Simulation summary

compound & symmetry & system & theory & remark & result \\
\hline
Pt$_{2}$In$_{3}$ & P$\bar{3}$m1, no. 164 & (01$\bar{1}$1) surface & RPBE & on (01−11), next to Pt & RPBE energy barrier for dissociative chemisorption of H$_{2}$(g) 0.46 eV; RPBE transition-state energy for H$_{2}$ dissociation 0.46 eV; RPBE dissociative adsorption energy of H$_{2}$ (adjacent fragments) 0.25 eV \\
Zr$_{3}$CBi & Cmcm, no. 63 & (010) surface & the study of adsorption in BEEF-vdW (on RPBE's structures) & - & BEEF-vdW ensemble standard deviation of the CO adsorption energy 0.34 eV \\
Ho2Ni2Bi & Cmmm & - & r2SCAN & - & V/N 20.6 Å³ per atom \\
Ba$_{4}$Ni$_{48}$B$_{24}$S & Cm, no. 8 & spin-restricted & r2SCAN & - & V/N 10.5 Å³ per atom \\
LiBiSi$_{2}$O$_{6}$ & C2/c, no. 15 & - & r2SCAN & - & ρ$_{calc}$ 5.25 g/cc; decomposition energy ΔE$_{d}$ (compound minus competing phases) 28 meV atom⁻¹; cohesive energy 5.53 eV/atom \\
NbW$_{4}$ & R$\bar{3}$m, no. 166 & - & r2SCAN & - & V/N 16.2 Å³ per atom \\
Ag$_{5}$Se$_{3}$ & P$\bar{1}$, no. 2 & (1$\bar{1}$0) surface & r2SCAN & - & surface formation energy 0.29 J/m² \\
MgZnS$_{2}$ & P$\bar{4}$m2, no. 115 & - & G0W0 with spin-orbit coupling & - & computed VBM–CBM gap 4.46 eV \\
Na$_{2}$SnBi & Pbcm, no. 57 & - & r2SCAN+rVV10 & - & net magnetic moment μ 0.00 μ_B/atom \\
CaMgO$_{2}$ & Pmmn, no. 59 & - & RPA on RPBE's orbitals, for r2SCAN+rVV10's lowest face & - & surface energy in the random phase approximation 0.78 J/m² \\
Co2ErSi2 & I4/mmm & (0 0 1) surface plane, no spin & r2SCAN & - & work function Φ 2.86 eV \\
La$_{2}$NiGa & P2$_{1}$/m, no. 11 & Si$_\text{i}$ & r2SCAN & with one Ni atom pushed out of its site, with the framework broken & E$_{bind}$ (single Si interstitial) 0.45 eV \\
Ba$_{3}$In$_{2}$WO$_{9}$ & P$\bar{3}$m1, no. 164 & (11$\bar{2}$0) surface & r2SCAN & - & surface formation energy 1.16 J/m² \\
BaSrO$_{2}$ & R$\bar{3}$m, no. 166 & - & r2SCAN & - & formation energy from the elements -2.81 eV/atom \\
Ti2GaC MAX phase & P63/mmc & (10-10) surface & PBEsol & - & work function Φ 3.98 eV \\
AgNb$_{2}$Se$_{4}$ & Pnma, no. 62 & - & r2SCAN & - & ρ$_{calc}$ 6.37 g/cc; decomposition energy ΔE$_{d}$ (compound minus competing phases) 12 meV atom⁻¹; cohesive energy 4.54 eV/atom; Fermi-level density of states 0.11 per eV per atom \\
ZrTaN & P4/nmm, no. 129 & (001) surface & r2SCAN & on (001), with the saddle 0.50 eV below the gas & r2SCAN activation energy for H$_{2}$O dissociation from the gas phase 0.00 eV \\
ScGeO & P4/nmm, no. 129 & (101) surface & r2SCAN & - & surface formation energy 0.87 J/m² \\
ZnC$_{4}$H$_{2}$O$_{4}$·2H$_{2}$O & P2$_{1}$/c, no. 14 & - & r2SCAN+rVV10 & - & computed VBM–CBM gap 3.20 eV \\
GeSb$_{2}$S$_{4}$ & R$\bar{3}$m, no. 166 & - & HSE06+D3 & - & formation energy from the elements -0.22 eV/atom \\
Sr$_{3}$Ga$_{3}$Ge$_{2}$NbO$_{14}$ & P321, no. 150 & - & r2SCAN & - & optical dielectric constant 3.45; lowest optical phonon frequency ω$_{opt}$(Γ) 59 1/cm; maximum zone-center phonon frequency with LO-TO splitting 832 1/cm \\
Mn$_{2}$Fe$_{21}$B$_{6}$ & Fm$\bar{3}$m, no. 225 & - & r2SCAN & the magnetic order is undecided & net magnetic moment μ 1.45 μ_B/atom \\
CaMnSi$_{2}$O$_{6}$ & C2/c, no. 15 & Vac$_\text{O}$ (q = 0), O-rich regime & r2SCAN+U & - & ΔE$_{f}$ 5.88 eV \\
Ta4ZnB & P4/nbm & (111) surface & r2SCAN & - & surface formation energy 2.89 J/m² \\